{"compound": "La2AgP2O", "space_group": "C2/m", "method": "r²SCAN", "rms displacement at 298 K (La, a) [Å]": 0.084, "rms displacement at 298 K (La, b) [Å]": 0.079, "rms displacement at 298 K (La, c) [Å]": 0.080, "rms displacement at 298 K (Ag, a) [Å]": 0.130, "rms displacement at 298 K (Ag, b) [Å]": 0.090, "rms displacement at 298 K (Ag, c) [Å]": 0.115}
{"compound": "orthorhombic CrGaSe3", "space_group": "Pnma", "method": "r²SCAN", "rms displacement at 298 K (Ga, a) [Å]": 0.114, "rms displacement at 298 K (Ga, b) [Å]": 0.096, "rms displacement at 298 K (Ga, c) [Å]": 0.108, "rms displacement at 298 K (Cr, a) [Å]": 0.097, "rms displacement at 298 K (Cr, b) [Å]": 0.085, "rms displacement at 298 K (Cr, c) [Å]": 0.092}